DFT results

| crystal | space group | method | second-order elastic constant C44 [GPa] | Hill-averaged Poisson ratio | speed of sound (longitudinal, polycrystalline) [km/s] | polycrystalline transverse sound velocity [km/s] | Debye temperature from elastic constants [K] |
|---|---|---|---|---|---|---|---|
| copper indium hafnium oxide CuInHf₂O₆ | R3 | MACE-MPA-0 (machine-learned potential) | 39.89 | 0.342 | 5.015 | 2.456 | 351.3 |